At the rev-vdW-DF2//r2SCAN+rVV10 level, HBr-covered GaAs(110) (4.4 HBr/nm², initially bare) (1.35 nm² cell) (remark: r2SCAN+rVV10 missed its lab check on level shifts) shows a shift of the vacuum level from the unmodified surface, relative to the potential deep in the slab of 0.92 eV.
At the HSE06//r2SCAN+rVV10 level, diamond(100)-(2×1), with one H on each dimer atom, after replacing 4.0 H per nm² by Br (1.01 nm² cell) (remark: r2SCAN+rVV10 missed its lab check on level shifts) shows a shift of the vacuum level from the unmodified surface, relative to the potential deep in the slab of 1.52 eV.